{"formula": "C dangling bond (backed by three C, a C on a Si site of the top layer) with added CH3 near the interface of SiO2 on the polar faces of 4H-SiC (model 4)", "case": "1.1 Å deep in 4H-SiC, interface 1, Si-face (0001) 4H-SiC/SiO2", "xc": "r²SCAN", "remark": "one site in one model; the site was built around H, so may be tight; a lower structure may be missing; its depth differs with its charge; not checked against measurements", "binding energy (positive if bound) relative to a free CH3 radical (charge 0 before and after) [eV]": 2.70, "binding energy (positive if bound) relative to a free CH3 radical (Fermi level at the VBM of 4H-SiC) [eV]": 1.65, "binding energy (positive if bound) relative to a free CH3 radical (Fermi level at mid-gap of 4H-SiC) [eV]": 2.70, "binding energy (positive if bound) relative to a free CH3 radical (Fermi level at the CBM of 4H-SiC) [eV]": 2.70}